Simulation summary

gaseous Si(NH2)3⁺, singlet, cation of: triamidosilicon by ωB97X-D3(BJ) => Hirshfeld charge on Si 0.73 e, stockholder (Hirshfeld) charge on each amido group 0.09 e
gaseous Si(allyl)(OMe)3, name: (allyl)trimethoxysilane by ωB97X-D3(BJ) => Hirshfeld charge on Si 0.51 e, Hirshfeld fragment charge q(allyl) -0.07 e, Hirshfeld charge per OMe ligand -0.15 e
gaseous SiCl(NH3)⁻, triplet, in loosely held pieces, anion of: amminechlorosilicon by ωB97X-D3(BJ) => Hirshfeld charge on Si -0.55 e, Hirshfeld charge on Cl -0.36 e, Si Hirshfeld spin population 1.78, Cl Hirshfeld spin population 0.16
gaseous Si(nPr)(OMe)3, name: trimethoxy(propyl)silane by ωB97X-D3(BJ) => Hirshfeld charge on Si 0.51 e, Hirshfeld charge on the propyl ligand -0.07 e, least positive Hirshfeld partial charge on a methoxide ligand -0.15 e, max. Hirshfeld charge per OMe ligand -0.14 e
gaseous SiFCl⁺, doublet, cation of: chlorofluorosilylene by ωB97X-D3(BJ) => Hirshfeld charge on Si 0.89 e, Hirshfeld charge on F -0.07 e, Hirshfeld charge on Cl 0.19 e, Si Hirshfeld spin population 0.73, F Hirshfeld spin population 0.09, Cl Hirshfeld spin population 0.18
gaseous SiMe3Br, name: bromotrimethylsilane by ωB97X-D3(BJ) => Hirshfeld charge on Si 0.37 e, charge per CH3 ligand (Hirshfeld) -0.07 e, Hirshfeld charge on Br -0.16 e
gaseous SiH(NCO)⁺, doublet, cation of: hydrido(isocyanato)silicon by ωB97X-D3(BJ) => Hirshfeld charge on Si 0.83 e, Hirshfeld charge on H 0.05 e, Hirshfeld charge on the isocyanato ligand 0.12 e, Si Hirshfeld spin population 0.71, H Hirshfeld spin population 0.15, Hirshfeld spin population on the isocyanato ligand 0.14
gaseous Si(OH)(OMe)2, name: hydroxodimethoxosilicon by ωB97X-D3(BJ) => Hirshfeld charge on Si 0.40 e, sum of Hirshfeld atomic charges over the OH ligand -0.14 e, Hirshfeld charge per OMe ligand -0.14 e, Si Hirshfeld spin population 0.70, Hirshfeld spin population on the hydroxo ligand 0.10, Hirshfeld spin population on each methoxy ligand 0.1
gaseous SiMe3(acac)⁺, doublet, in loosely held pieces, cation of: (acetylacetonato)trimethylsilane by ωB97X-D3(BJ) => Hirshfeld charge on Si 0.55 e, Si Hirshfeld spin population 0.02
gaseous Si(NMe2)3(OH)⁺, doublet, cation of: tris(dimethylamino)(hydroxy)silane by ωB97X-D3(BJ) => Hirshfeld charge on Si 0.53 e, least positive Hirshfeld partial charge on a dimethylamido (NMe2) ligand 0.04 e, highest Hirshfeld charge on an NMe2 ligand 0.26 e, sum of Hirshfeld atomic charges over the OH ligand -0.08 e, Si Hirshfeld spin population 0.01, algebraically smallest sum of Hirshfeld atomic spin populations over one NMe2 ligand 0.00
gaseous SiF3(O2CH), name: trifluoro(formato)silane by ωB97X-D3(BJ) => Hirshfeld charge on Si 0.67 e, Hirshfeld charge on each F atom -0.17 e, Hirshfeld charge on the formato ligand -0.15 e
gaseous SiH2(NsBu2)⁺, singlet, cation of: (di-sec-butylamido)dihydridosilicon by ωB97X-D3(BJ) => Hirshfeld charge on Si 0.61 e, Hirshfeld charge per terminal H on the central Si atom -0.01 e, Hirshfeld charge on the di-sec-butylamido ligand 0.39 e
gaseous SiOCl(OH)⁻, doublet, anion of: chloro(hydroxo)oxosilicon by ωB97X-D3(BJ) => Hirshfeld charge on Si 0.15 e, q_Hirshfeld(terminal O on central Si) -0.60 e, Hirshfeld charge on Cl -0.31 e, sum of Hirshfeld atomic charges over the OH ligand -0.23 e, Si Hirshfeld spin population 0.66, net Hirshfeld spin population at the lone O ligand of the central Si 0.14
gaseous SiCl(NHMe)⁻, doublet, anion of: chloro(methylamido)silicon by ωB97X-D3(BJ) => Hirshfeld charge on Si -0.27 e, Hirshfeld charge on Cl -0.41 e, Hirshfeld charge on the methylamido ligand -0.32 e, Si Hirshfeld spin population 0.81, Cl Hirshfeld spin population 0.07, Hirshfeld spin population on the methylamido ligand 0.12
gaseous SiCl2Br2, name: dibromodichlorosilane by ωB97X-D3(BJ) => Hirshfeld charge on Si 0.30 e, Hirshfeld charge on each Cl atom -0.09 e, Hirshfeld charge on each Br atom -0.06 e
gaseous SiMe3(OtBu), name: (tert-butoxy)trimethylsilane by ωB97X-D3(BJ) => Hirshfeld charge on Si 0.43 e, charge per CH3 ligand (Hirshfeld) -0.09 e, Hirshfeld charge on the tert-butoxide ligand -0.14 e
gaseous SiF(NMe2)2⁻, singlet, anion of: bis(dimethylamido)fluorosilicon by ωB97X-D3(BJ) => Hirshfeld charge on Si -0.01 e, Hirshfeld charge on F -0.29 e, least positive Hirshfeld partial charge on a dimethylamido (NMe2) ligand -0.36 e, highest Hirshfeld charge on an NMe2 ligand -0.34 e
gaseous SiH2(NiPr2)⁺, singlet, cation of: (diisopropylamido)dihydridosilicon by ωB97X-D3(BJ) => Hirshfeld charge on Si 0.65 e, Hirshfeld charge per terminal H on the central Si atom 0.00 e, Hirshfeld charge on the diisopropylamido ligand 0.35 e
gaseous SiMeI, name: iodo(methyl)silicon by ωB97X-D3(BJ) => Hirshfeld charge on Si 0.22 e, q_Hirshfeld(CH₃) -0.10 e, Hirshfeld charge on I -0.12 e
gaseous SiCl3(NCO)⁺, doublet, cation of: trichloro(isocyanato)silane by ωB97X-D3(BJ) => Hirshfeld charge on Si 0.47 e, least positive Hirshfeld partial charge among the chlorine atoms 0.04 e, most positive Hirshfeld charge on a single Cl atom 0.13 e, Hirshfeld charge on the isocyanato ligand 0.32 e, Si Hirshfeld spin population 0.01, minimum Hirshfeld spin population on any Cl atom 0.00
gaseous SiH3(SH), name: (sulfanyl)silane by ωB97X-D3(BJ) => Hirshfeld charge on Si 0.28 e, Hirshfeld charge per terminal H on the central Si atom -0.06 e, net charge on the sulfhydryl group from Hirshfeld population analysis -0.08 e
gaseous SiF2(NH2)⁺, singlet, cation of: amidodifluorosilicon by ωB97X-D3(BJ) => Hirshfeld charge on Si 0.97 e, Hirshfeld charge on each F atom -0.08 e, amido ligand charge (Hirshfeld) 0.19 e
gaseous SiBr3, name: tribromosilyl radical by ωB97X-D3(BJ) => Hirshfeld charge on Si 0.22 e, Hirshfeld charge on each Br atom -0.07 e, Si Hirshfeld spin population 0.62, Hirshfeld atomic spin population of each Br 0.13
gaseous Si(vinyl)⁺, singlet, cation of: vinylsilicon by ωB97X-D3(BJ) => Hirshfeld charge on Si 0.70 e, Hirshfeld partial charge on the CH=CH2 group 0.30 e